NbSr₄Sb₃O₁₄ in Cm, #8, +2% isotropic strain within the (001) plane by PBEsol -> energy relative to the unstrained structure 8.674 meV/atom, avg. in-plane stress (+ = tension) 5.069 GPa
InCu₄Mg₃ in I4/mmm, #139 by r2SCAN -> single-crystal elastic constant C33 119.8 GPa, single-crystal elastic constant C44 75.53 GPa, νH 0.251, polycrystalline P-wave velocity 5.047 km s⁻¹, vt (polycrystal) 2.911 km s⁻¹, Debye temperature (elastic) 387.0 K
HfRh5 in Cmmm, +0.5% biaxial strain in the (001) plane by PET-OMAD-S (machine-learned potential) -> volume 14.4 Å³/atom
NbTaSi₃C₅ in P3m1, #156, uniaxially strained by -2% along [1-100] by HSE06 -> theoretical energy gap 0.00 eV
carbon diselenide in P4₂/mnm, #136, at p = 1 GPa by LDA -> volume 23.8 Å³/atom
Fe6Sc2N in P4/mmm by PBEsol -> magnetic moment 1.05 μB per atom
Sn₂HfSiO₈ in Pmmn, #59 by r2SCAN-L -> theoretical energy gap 2.35 eV
Ba2IrAu in R3m, +2.4% biaxial strain in the (0001) plane by M06-SX -> theoretical energy gap 0.00 eV